Simulation summary

With CHGNet 0.3.0 (machine-learned potential), we obtain for L12 LiAl3 (shear strain of +6.75% between the [001] and [110] directions) (remark: without LO-TO splitting) an ω_max(Γ) of 336 1/cm.